Calculated properties

formula, method, surface formation energy [J/m²], threshold chemical potential for clearing [eV], distance from a phase boundary [eV]
In-containing Si(001) at −1% strain in equilibrium with a reservoir of Cl at Δμ = −0.56 eV, r2SCAN, 0.992, -0.986, 0.43